Computed values

Task: estimate the OFR2 result for Ag2ScTlS4 [I-4].
Answer: hole conductivity effective mass (directional harmonic mean) 1.939 m_0